a-InGaZnO4 model prepared by cooling at 270 K/ps, In atom (with a share of the trapped electrons; neighbours O at 2.10, 2.16 and 2.25 Å; nearest metal In at 2.81 Å; 2.71 Å from the defect) at interstitial H (charge -1; as a hydroxyl; nearest metals Zn at 2.4 Å, Zn at 2.5 Å, In at 2.7 Å, In at 2.8 Å and Ga at 3.2 Å); DFT-r2SCAN (remark: such values missed their lab check, which had only other elements; a learned potential made the glass; metals trap two of the electrons, and in HSE06 such forms are almost never as stable as charge +1); quadrupole coupling C_Q of ¹¹⁵In: -370 MHz; field-gradient asymmetry η: 0.62